Calculated properties

C7H10ClN3O3S [P-1] was studied in r2SCAN+rVV10, where its conduction-band effective mass 2° off the bc-plane normal equals 6.2 m_0 and its effective electron mass along a direction 2° from [010] equals 14 m_0.
LiTl2SbO6 [R3, no. 146] was studied in r²SCAN, where its effective mass of electrons in the (001) plane equals 0.26 m_0 and its electron m* (∥ c) equals 0.29 m_0.
Within r2SCAN+rVV10, Ba2CuAgAs2 [P-6m2, no. 187] is found to have an effective mass of electrons in the (001) plane of 0.42 m_0 and an electron m* (∥ c) of 0.79 m_0.
Within r2SCAN+U, La2CoInO6 [P21/c, no. 14] is found to have an electron effective mass along b of 1.3 m_0, an electron effective mass along a direction 3° from the reciprocal axis c* of 1.3 m_0 and an electron effective mass at 3° from the a axis of 1.5 m_0.
Within r2SCAN+rVV10, RaSrMgP2 [Cmc21] is found to have a me* along a of 0.21 m_0, an electron m* (∥ c) of 0.67 m_0 and an electron effective mass along b of 0.86 m_0.
MnFeBr4 [C2/m, no. 12] was studied in r2SCAN+U+rVV10, where its electron effective mass along b equals 0.81 m_0 and its me* along a equals 7.7 m_0.
Within r2SCAN+rVV10, Tl6PbBr8 [R-3] is found to have an effective mass of electrons in the (001) plane of 1.0 m_0 and an electron m* (∥ c) of 0.72 m_0.
Within r²SCAN, RbCdAsO4 [P21/m] is found to have an electron effective mass at 3° from the a axis of 0.37 m_0, an electron effective mass along b of 0.40 m_0 and an electron effective mass along a direction 3° from the reciprocal axis c* of 0.60 m_0.